{"formula": "L12 VRh3 (111)", "case": "6.5 Å film", "xc": "DFT-PBEsol", "work function [eV]": 5.2}
{"formula": "TaRhCoZn", "sg": "F-43m", "case": "(110) surface, 4.2 Å film", "xc": "DFT (r2SCAN)", "work function [eV]": 4.6}
{"formula": "RuCu", "sg": "P-6m2", "case": "(11-20) surface, 3.9 Å film", "xc": "SOGGA", "work function [eV]": 4.4}
{"formula": "intermetallic La2Au2Ga (100)", "sg": "P4/mbm", "case": "3.9 Å film", "xc": "r2SCAN+SOC", "work function [eV]": 3.5}
{"formula": "YZrBi", "sg": "P4/nmm", "case": "(100) surface, 10.8 Å film", "xc": "N12", "work function [eV]": 3.3}
{"formula": "intermetallic Ti6MoCo5 (010)", "sg": "Cmmm", "case": "18.8 Å film", "xc": "SG4", "work function [eV]": 4.2}
{"formula": "TaBSe", "sg": "R-3m", "case": "two-dimensional (2D) nanosheet, 2 layers", "xc": "rev-vdW-DF2", "remark": "doubtful", "work function [eV]": 4.8}
{"formula": "PtPdSe4 (platinum palladium selenide)", "sg": "C2/m", "case": "two-dimensional (2D) nanosheet, 2 layers", "xc": "optB86b-vdW", "work function [eV]": 5.1}
{"formula": "Zr3MoAl2N2 (zirconium molybdenum aluminum nitride)", "sg": "P3m1", "case": "(11-20) surface plane, 7.9 Å film", "xc": "DFT (r2SCAN)", "work function [eV]": 3.2}
{"formula": "intermetallic MgPtPd4 (100)", "sg": "Cmmm", "case": "7.8 Å film", "xc": "DFT-PBEsol", "work function [eV]": 4.8}
{"formula": "intermetallic Zr2IrZn (010)", "sg": "P2_1/m", "case": "4.3 Å film", "xc": "DFT (r2SCAN)", "work function [eV]": 4.0}
{"formula": "Fe5Co6Si (iron cobalt silicide)", "sg": "Immm", "case": "(001) surface plane, 17.7 Å film", "xc": "DFT (r2SCAN)", "work function [eV]": 5.0}
{"formula": "Hf3TiTe8 (hafnium titanium telluride)", "case": "Se at the Te position (next to 3 Hf) in a sheet, 1 in 24", "xc": "DFT-PBEsol", "work function [eV]": 4.8}
{"formula": "ScRu4Sn3", "sg": "I4/mmm", "case": "(100) surface, 9.0 Å film", "xc": "DFT (r2SCAN)", "work function [eV]": 4.5}
{"formula": "intermetallic Nb8Au (101)", "sg": "I4/mmm", "case": "12.7 Å film", "xc": "DFT-PBEsol", "work function [eV]": 3.7}
{"formula": "intermetallic Pt2Ag3", "case": "film, in (110) orientation,, about 9 Å thick ({210} on the underlying cubic axes), with Li for the outermost Ag", "xc": "DFT (r2SCAN)", "work function [eV]": 4.2}